Calculated properties

## aqueous [Ce(C2H3O2)3(H2O)4] complex, tricapped trigonal prismatic, doublet, ligand bound by 5 carboxyl O; ligand, in any protonation state: acetate
B3LYP-D4/C-PCM with 12 explicit outer waters results
mean Ce–O_carboxyl distance: 2.600 Å
mean cerium–oxygen distance for inner-sphere water ligands: 2.599 Å
number of solute–outer water hydrogen bonds with the solute as donor: 7
number of H-bonds accepted from outer-shell waters: 9